gaseous SiH2I2, name: diiodosilane
functional: G0W0@ωB97X-D3(BJ)//ωB97X-D3(BJ)
ionisation energy of occupied level 1, counted from the highest, degenerate levels grouped: 9.8 eV
ionisation energy of occupied level 2, counted from the highest, degenerate levels grouped: 10.2 eV
ionisation energy of occupied level 3, counted from the highest, degenerate levels grouped: 10.4 eV
ionisation energy of occupied level 4, counted from the highest, degenerate levels grouped: 12.1 eV
ionisation energy of occupied level 5, counted from the highest, degenerate levels grouped: 12.7 eV
ionisation energy of occupied level 6, counted from the highest, degenerate levels grouped: 13.7 eV

oxygen interstitial close to the amorphous HfO2/amorphous SiO2 interface, 6.0 Å into the amorphous HfO2 from interface 1, bonded to 2 O at charge +2, bonded to 3 Hf at charge -2
functional: DFT-r2SCAN
remark: one site in one model; includes a wider rearrangement of the stack; the defect moves or rebonds away from this site; not converged with the cell's size; its depth differs with its charge; the same calculation in HSE06 missed its lab check
effective correlation energy U_eff at charge state 0: 0.10 eV
effective correlation energy U_eff at charge state -1: -0.25 eV

CHCHCC* → C2H2* + C2* on Al-terminated Ni2Al3(10-11)
functional: harmonic transition-state theory on optB88-vdW//rev-vdW-DF2
remark: the same calculation in rev-vdW-DF2 missed its lab check on barriers
log10 of the forward rate constant in s⁻¹ at 200 °C: 1.1
log10 of the forward rate constant in s⁻¹ at 300 °C: 3.3
log10 of the forward rate constant in s⁻¹ at 400 °C: 4.8
log10 of the site-normalized backward rate constant in s⁻¹ at unit coverages, 300 °C: 3.7

wurtzite AlN, pair made of a substitutional hafnium impurity at the aluminum site and the aluminum vacancy, charge +1, spin 3/2, about Cs symmetry, nucleus: Hf with 4 N at 1.96 to 2.07 Å, part of the defect, 4.47 Å from the atom with the most spin
functional: DFT-HSE06
remark: the ground state is unsure
∫(ρ↑ − ρ↓) dV over the atom's Voronoi cell: -0.006 electrons
d contribution to the site's PAW-sphere spin magnetisation: -0.005 electrons

TiF4 adsorbed on Al-terminated γ-TiAl(110) precovered with 8.8 CH3 per nm², 1.37 nm² cell
functional: rev-vdW-DF2
remark: this method missed its lab check on clean surfaces; the surface itself rearranges; the layer rearranges into a higher form than its reference, and a lower one may exist; the layer has a lower arrangement that the search missed; the search may have missed a lower arrangement of the layer; may include a further rebuilding of the surface; the layer is metastable
adsorption energy E_ads (negative = bound): -1.87 eV
change in adsorption energy relative to the clean surface (positive = weaker binding): 0.63 eV

the reaction Si3H8* → SiH3SiHSiH3* + H* on Si-terminated TaSi2(10-12) precovered with 7.9 Br per nm², 1.53 nm² cell
functional: rev-vdW-DF2
remark: not checked against measurements; the surface itself rearranges; an adsorbed state may be short-lived; it may split as it lands; the layer has a lower arrangement that the search missed; may include a further rebuilding of the surface
surface reaction energy ΔE, each adsorbate in its own cell: 0.56 eV

α-Al2O3 (space group R-3c), Ge on Al's site next to Y on Al's site, charge 0, spin 1/2, about C3 symmetry, nucleus: Ge with 6 O at 1.98 to 2.12 Å, part of the defect and with the most spin
functional: PBEsol on HSE06 geometries
remark: this charge is never the stable one; the isotropic part lacks core polarization
isotropic component of the germanium-73 hyperfine tensor: -1480 MHz
b(⁷³Ge) (hyperfine tensor with A∥ = a + 2b): -0.27 MHz

β-Si3N4(0001) terminated with 6.0 NH2 and 6.0 NH groups per nm², reaction N-H* + LaCp3 → N-La(C5H5)2* + CpH (first ligand exchange), 1.50 nm² cell
functional: HSE06-D3(BJ)//r²SCAN+rVV10 with a ωB97M-V cluster correction
remark: not checked against measurements
reactant Ead (negative for exothermic adsorption): -1.33 eV
E(separated products) − E(separated reactants): 0.53 eV
reaction energy from isolated reactants to adsorbed products (before desorption): 0.00 eV
desorption energy of the gaseous byproduct: 0.53 eV